{"formula": "GaCd₂LiTe₄", "sg": "I4̄2m, tetragonal", "xc": "PBEsol", "mean atomic volume [Å³ per atom]": 32}
{"formula": "rutile niobium dioxide", "sg": "P4₂/mnm, tetragonal", "case": "using the MoO₂ cell parameters", "xc": "PBEsol", "DOS near EF (about ±0.2 eV) [states/eV per atom]": 0.755}
{"formula": "NiRuSc₂", "sg": "P4/mmm, tetragonal", "xc": "HSE06", "bulk modulus B0 [GPa]": 130}
{"formula": "Bi₃CdN", "sg": "Pm3̄m, cubic", "xc": "optB88-vdW", "mean atomic volume [Å³ per atom]": 26}
{"formula": "ZnHgBeTe₃", "sg": "Imm2, orthorhombic", "xc": "DSH", "calculated energy gap [eV]": 1.9}
{"formula": "AlIn₄P₃N₂", "sg": "Cm, monoclinic", "xc": "rev-vdW-DF2", "remark": "doubtful: it includes the strain energy of another functional's geometry", "enthalpy of mixing ΔH_mix from the Imm2 end members In₄AlP₅ and In₄AlN₅ [meV/atom]": 99.88}
{"formula": "CuCoBa₄O₆", "sg": "C2/m, monoclinic", "xc": "PET-OMat-S (machine-learned potential)", "highest zone-center phonon frequency of the computed cell [1/cm]": 563.1}
{"formula": "SnGe₄O₉", "sg": "C2, monoclinic", "xc": "HSE06", "electron effective mass m* [m0]": 1.14}
{"formula": "Ra₂NaO₆Br", "sg": "Fm3̄m, cubic", "case": "-1% isotropic strain within the (001) plane", "xc": "HSE06", "mean atomic volume [Å³ per atom]": 14}
{"formula": "YInSe3", "sg": "P3m1", "xc": "rev-vdW-DF2", "elastic stiffness c13 [GPa]": 18.81, "elastic stiffness c33 [GPa]": 40.49, "elastic stiffness c44 [GPa]": 12.05, "Poisson's ratio (Hill)": 0.294}
{"formula": "Ga₂Ag₂GeO₆", "sg": "C2/m, monoclinic", "case": "at 3 GPa", "xc": "r²SCAN", "calculated minimum direct band gap [eV]": 1.542}
{"formula": "MgCa₃F₈", "sg": "Immm, orthorhombic", "case": "using the MgCd₃F₈ cell parameters", "xc": "r²SCAN", "average electronic part of the relative permittivity": 2.037, "zero-frequency electronic refractive index (directional average)": 1.427}
{"formula": "AlGa₂NP₂", "sg": "I4̄m2, tetragonal", "case": "-3.6% isotropic strain within the (001) plane", "xc": "SCAN0", "calculated minimum direct band gap [eV]": 2.056}
{"formula": "Ti2CN4", "sg": "P-3m1", "xc": "optB88-vdW", "mean atomic volume [Å³ per atom]": 11}
{"formula": "PdCu₃", "sg": "R3̄m, rhombohedral", "xc": "HSE12s", "DOS near EF (about ±0.2 eV) [states/eV per atom]": 0.238, "mean Fermi velocity ⟨vF⟩ [10⁵ m/s]": 11.85}
{"formula": "AlZn₃Pt₄", "sg": "I4/mmm, tetragonal", "xc": "r²SCAN", "minimum optical phonon frequency ω_min at the Γ point (imaginary modes negative) [1/cm]": 68.80}
{"formula": "ZnNaSeH", "sg": "R3̄m, rhombohedral", "case": "-0.75% isotropic strain within the (112̄0) plane", "xc": "r2SCAN+SOC", "ΔE vs. the undeformed cell [meV/atom]": 0.446, "mean in-plane stress σ∥ (positive = tensile) [GPa]": -0.526}
{"formula": "ZnAg₂Ca₃", "sg": "Cmmm, orthorhombic", "xc": "LAK", "DOS near EF (about ±0.2 eV) [states/eV per atom]": 0.755}
{"formula": "PtNi₃Co₂Fe₂", "sg": "Fmmm, orthorhombic", "xc": "r²SCAN", "calculated energy gap [eV]": 0.0}
{"formula": "AuPt₂Mg₃", "sg": "P4/mmm, tetragonal", "xc": "OFR2", "calculated energy gap [eV]": 0.0}
{"formula": "Ni2AuCd", "sg": "P4/mmm", "case": "-0.5% uniaxial strain along [100]", "xc": "PBEsol", "DOS near EF (about ±0.2 eV) [states/eV per atom]": 1.012, "mean Fermi velocity ⟨vF⟩ [10⁵ m/s]": 2.828, "ΔE vs. the undeformed cell [meV/atom]": 0.157, "uniaxial normal stress (compression negative) [GPa]": -0.374}
{"formula": "NiNb", "sg": "P21/m", "case": "on the lattice of NiHf", "xc": "BEEF-vdW", "minimum optical phonon frequency ω_min at the Γ point (imaginary modes negative) [1/cm]": 106.4}
{"formula": "Ga₂InB₂As₅", "sg": "R3m, rhombohedral", "xc": "PBEsol", "formation energy from the elements [eV per atom]": 0.1}
{"formula": "Ca₄H₅F₃", "sg": "P4̄3m, cubic", "xc": "LDA", "formation energy from the elements [eV per atom]": -2.0}